First-principles data

- Pt2PdGe (Fmmm), Fe substituting for Pt (13-fold site), 1 in 16: PET-OMat-S (machine-learned potential) substitutional energy 0.5 eV